Computed values

Crystal	Symmetry	System	Method	Calculated energy gap [eV]
MgZn2S2Se(100) surface	Imm2	slab thickness = 9.7 Å	r²SCAN+D3(BJ)	2.91
Sc3Ga4Ge2(10-10) surface	P-62m	slab thickness = 17.8 Å	N12	0.00
SnSeO5	C2/c	-	HSE	3.78
TeAsCl	P3m1	two-dimensional crystal, 2 ML	GLLB-SC	0.72